Calculations on the elementary step RuCl* + H* ⟶ Ru* + HCl* on Al/Ru-terminated RuAl(110) with harmonic transition-state theory on optB88-vdW//rev-vdW-DF2 (remark: the same calculation in rev-vdW-DF2 missed its lab check on barriers; the path's real top is probably higher; probably too high; only an estimate, as no saddle converged) yield a log10 of the forward rate constant in s⁻¹ (200 °C, per site at unit coverages) of -10.5, a log10 of the forward rate constant in s⁻¹ (300 °C, per site at unit coverages) of -6.0, a log10 of the forward rate constant in s⁻¹ (400 °C, per site at unit coverages) of -2.9 and a log10 of the backward rate constant in s⁻¹ (300 °C, per site at unit coverages) of 10.1.
With r2SCAN, we obtain for Be diffusion by exchange with a vacancy in OsAl in Pm$\bar{3}$m (substitutional on the Al site, paired with V_Al) (remark: not checked against measurements; in the lowest pair an atom of Os has filled the Al vacancy and left its own site empty) a solute-vacancy binding energy (positive if they attract) of 0.08 eV.
With r2SCAN, we obtain for an In atom (bonded to 5 O; 2.50 Å from the defect) at interstitial H (charge -1; as a hydroxyl; nearest metals In at 2.4 Å, Zn at 2.4 Å, In at 2.5 Å, Ga at 2.6 Å and In at 3.1 Å) in amorphous phase of In-Ga-Zn-O with 3:2:1 cation stoichiometry (remark: such values missed their lab check, which had only other elements; a learned potential made the glass; metals trap two of the electrons, and in HSE06 such forms are almost never as stable as charge +1) a quadrupole coupling C_Q of ¹¹⁵In of 97 MHz and a field-gradient asymmetry η of 0.69.
With r2SCAN molecular dynamics, we obtain for one impact of a neutral 5 eV H atom on rearranged form of amorphous Si3N4 with F and NH (incident along the normal, on a line that passes 1.77 Å from H 0.7 Å above the top and 1.30 Å from N at the top, slab at 0 K, depths below the host's highest atom, negative above it) (remark: one trajectory, not a mean; a learned potential made the glass) a kinetic energy of the slab (at 12.4 fs) of 0.16 eV, a kinetic energy of the slab (at 14.7 fs) of 0.31 eV, a kinetic energy of the slab (at 19.4 fs) of 0.23 eV, a kinetic energy of the slab (at 26 fs) of 0.23 eV, a kinetic energy of the slab (at 33.1 fs) of 0.35 eV and a kinetic energy of the slab (at 37.5 fs) of 0.25 eV.